Q: What does PET-OMat-S (machine-learned potential) give for Ga2AlNAs2 [Cm]?
A: The V/N is 18.8 Å^3/atom.

Q: What does PBEsol on HSE06 bands+SOC give for magnesium telluride [P3̄m1]?
A: The μ_n (directional avg., T = 300 K) is 196.8 cm²/Vs, the μ_e in the basal plane at 300 K is 250.6 cm²/Vs, the μ_e along c at 300 K is 89.22 cm²/Vs, the orientation-averaged mobility of holes at 300 K is 86.12 cm²/Vs, the hole mobility in the ab plane at 300 K is 51.56 cm²/Vs and the out-of-plane (c-axis) hole mobility at 300 K is 155.3 cm²/Vs.

Task: estimate the r²SCAN result for TiNbC₂ [Pmm2] (remark: without LO-TO splitting).
Answer: maximum zone-center phonon frequency (no LO-TO splitting) 579 cm^-1

Q: What does HSE give for Fe₄Ir [I4/m] (+3% [110] uniaxial strain)?
A: The theoretical VBM–CBM gap is 0.00 eV.

Q: What does MACE-MPA-0 (machine-learned potential) give for Ru₂IrAg [Pmmm]?
A: The formation energy per atom is 0.37 eV per atom.

Task: estimate the LDA result for Ni4AuGa3 [P4/mmm].
Answer: DOS near E_F (about ±0.2 eV) 0.566 states/eV per atom

Task: estimate the GGA-PBEsol result for InGaSTe [Pm] (-1% biaxial strain in the (001) plane).
Answer: theoretical VBM–CBM gap 0.65 eV

Q: What does r2SCAN+D3(BJ) give for HfRuI2Br4 [C2/m] (remark: doubtful: the cell and its end members may not have kept one structure)?
A: The ΔE_mix vs. P3̄1m HfRuI₆ and P3̄1m HfRuBr₆ is 3.076 meV/atom.

Q: What does r²SCAN give for Ge₂SiC [Pmm2] ((001) in-plane biaxial strain of +1.5%) (remark: doubtful: the k-mesh, or the interpolation on it, may be too coarse)?
A: The largest Si–ligand distance in the first coordination shell is 1.913 Å and the out-of-plane strain normal to (001) is -1.017 %.

Q: What does GGA-PBEsol give for CaMg₂Se₃ [Immm]?
A: The v_t (polycrystal) is 2.977 km/s and the Debye temperature Θ_D from the average sound velocity is 351.6 K.

Q: What does MACE-MPA-0 (machine-learned potential) give for Ti₂WAl₅ [Pmmm]?
A: The lowest optical phonon frequency at Γ (imaginary shown as negative) is 126.8 cm^-1.

Q: What does GGA-PBEsol give for TaSi [P-6m2]?
A: The formation energy per atom is -0.34 eV per atom.

Task: estimate the r²SCAN result for AgScSnO₄ [I4̄].
Answer: theoretical lowest direct band-gap energy E_dir 1.895 eV

Task: estimate the GGA-PBEsol result for HfNbC2 [R-3m] (+3% biaxial strain in the (11-20) plane, other dimensions held) (remark: doubtful: the average over energy may be far from the value at the Fermi level itself, and can even change the other way).
Answer: DOS near E_F (about ±0.2 eV) 0.339 states/eV per atom

Task: estimate the AM05 result for In₂GaBSb₂P₂ [Pmm2] (remark: doubtful: it includes the strain energy of another functional's geometry).
Answer: formation energy per atom 0.10 eV per atom

Q: What does SevenNet-0 (machine-learned potential) give for L12 Ni₃Co [Pm3̄m]?
A: The V/N is 10.9 Å^3/atom.

Task: estimate the PET-OMAD-S (machine-learned potential) result for BaSrCd4N4 [C2/m].
Answer: v_t (polycrystal) 2.686 km/s and Debye temperature Θ_D from the average sound velocity 347.1 K

Q: What does r²SCAN give for chalcopyrite zinc silicon nitride ((001) in-plane biaxial strain of +2.4%)?
A: The E_strained − E_unstrained is 9.939 meV/atom and the direction-averaged in-plane stress σ_ip (positive for tension) is 6.360 GPa.

Task: estimate the GGA-PBEsol result for Pd₂In₃ [P3̄m1] (+2.4% [0001] uniaxial strain).
Answer: V/N 19.8 Å^3/atom

Task: estimate the HSE result for AgCuIn [I4mm].
Answer: formation energy per atom -0.02 eV per atom

Task: estimate the LDA result for HfCo₅ [Cmmm].
Answer: DOS near E_F (about ±0.2 eV) 1.005 states/eV per atom, spin polarisation in the vicinity of the Fermi level -42.78 % and maximum local spin moment 1.265 μB

Q: What does GGA-PBEsol give for CoPd₂Si₆ [P3̄m1]?
A: The bulk modulus K is 156 GPa.

Task: estimate the PBEsol+DMFT result for ZrRhP [F4̄3m].
Answer: largest persistent d-electron local moment in the paramagnet 0.000 μB and max. instantaneous d moment 1.197 μB

Q: What does HSE give for ilmenite-type ZnMnO₃?
A: The V/N is 9.7 Å^3/atom.